Simulation summary

Task: estimate the B3LYP result for beta-plumbic oxide (under uniaxial strain of -1.5% in the [100] direction) (remark: doubtful).
Answer: calculated lowest direct bandgap 0.184 eV

Q: What does DFT (r2SCAN) give for AlGaB2N4 (R3m, No. 160) (+2% equibiaxial strain in (0001))?
A: The calculated lowest direct bandgap is 4.064 eV.

Q: What does AM05 give for CsLiZrBr4Cl2 (C2)?
A: The calculated lowest direct bandgap is 3.109 eV.

Task: estimate the HISS result for Sn3SrTe3Se (Amm2, No. 38).
Answer: calculated lowest direct bandgap 0.622 eV and reciprocal of the direction-averaged inverse hole effective mass 0.080 mₑ

Q: What does hybrid DFT (HSE06) give for wurtsalt ZrZnN2 (10 GPa)?
A: The calculated lowest direct bandgap is 3.875 eV.

Task: estimate the hybrid DFT (HSE06) result for CuBaP (P-6m2, No. 187).
Answer: calculated lowest direct bandgap 1.281 eV

Task: estimate the CAM-B3LYP result for Mg7Se2Te5 (R3m) (+1.8% shear strain between [11-20] and [0001]) (remark: doubtful: the k-mesh, or the interpolation on it, may be too coarse).
Answer: calculated lowest direct bandgap 7.734 eV

Task: estimate the HSE12s result for SnHg4Ge3S4 (P3m1, No. 156) (lattice parameters set to Hg4SnPb3S4 values).
Answer: calculated lowest direct bandgap 1.370 eV